First-principles data

KGaPH in No. 156 / HISS / shear modulus (Hill average): 29.29 GPa / Young's modulus (Hill average): 71.42 GPa / elastic constant C11: 117.3 GPa / elastic constant C12: 29.55 GPa / elastic constant C13: 19.65 GPa / elastic constant C33: 47.65 GPa
Ba2SrPbSe4 in P2/m, neutral Se vacancy (next to 3 Ba, 2 Pb and 1 Sr), 32-atom cell / DFT (r2SCAN) / mean outward shift of the defect site's first shell of neighbours: -0.048 Å / largest shift of a host atom: 0.315 Å
Pb3O4 in No. 55 / DD-r²SCANH / computed widest gap near the Fermi level: 2.322 eV / computed gap between filled and empty levels: 2.322 eV [experimental value: Pb3O4 (P42/mbc): band gap = 2.1 eV (diffuse reflectance spectroscopy)]
Nb3W2Mo2 in No. 166, (10-11) slab, 7.7 Å thick film / r²SCAN+SOC / computed band gap: 0.00 eV
CaFe2Ni3 in P6/mmm, Na substituting for Ca, 1 in 6 / BEEF-vdW (remark: doubtful: it includes the strain energy of another functional's geometry) / substitution energy: 1.53 eV
Zr3Mn3Ge2Si, slab cut parallel to the (10-10) plane, around 11 Å in thickness, indices relative to the ordered structure's axes, outermost Ge exchanged for Sn / DFT (r2SCAN) / net moment: 0.82 μB per atom
AgCuHgSiSe4 in I-4, Zn substituting for Hg, 1 in 4 / BEEF-vdW / computed gap between filled and empty levels: 0.096 eV
Au8ZnAl2 in No. 2, (001) slab, 13.2 Å thick film / DFT (r2SCAN) (remark: doubtful: it includes the strain energy of another functional's geometry) / surface energy: 0.90 J/m²